Compound, Symmetry, Method, Volume [Å³/atom]
monoclinic hafnium titanium silicide HfTiSi2, P21/m, GGA-PBEsol, 15.7
monoclinic MnCoBi4 intermetallic, P2/m, GGA-PBE, 24.9
beta-Nb2N, P-31m, PET-OMAD-S (machine-learned potential), 13.2
Ta3Ge2Si4, C2, GGA-PBE, 15.2